At the PBE+D3 level, Ag2Li (No. 164) shows an E_form of -0.11 eV per atom.
According to PET-OMAD-S (machine-learned potential), ZrN (P63/mmc) has an E_form of -1.94 eV per atom. In the lab, ZrN (Fm-3m) shows a formation enthalpy of -365.3 kJ/mol (298.15 K).
At the SevenNet-l3i5 (machine-learned potential) level, ZnAl (R-3m) (remark: doubtful: it relaxed to a cell whose proportions differ from the given one's by over 8%) shows an E_form of 0.00 eV per atom.
According to PBE+D3(BJ), AlGaP2 (No. 156) (remark: doubtful: it includes the strain energy of another functional's geometry) has an E_form of -0.48 eV per atom.
According to MACE-MPA-0 (machine-learned potential), Ta3Se2S2 (No. 8) has an E_form of -0.78 eV per atom.
According to PET-MAD-S 1.6 (machine-learned potential), Mo2TiHfS4Te4 (No. 156) (remark: doubtful: it includes the strain energy of another functional's geometry) has an E_form of -0.81 eV per atom.
At the rSCAN level, CaB6 (calcium boride) (No. 221) (remark: doubtful: it includes the strain energy of another functional's geometry) shows an E_form of -0.47 eV per atom. Experimentally, it has a formation enthalpy of -28.6 kcal/mol, or -0.177 eV/atom (298 K).
According to LDA, SnSiGeC3 (No. 8) has an E_form of 0.42 eV per atom.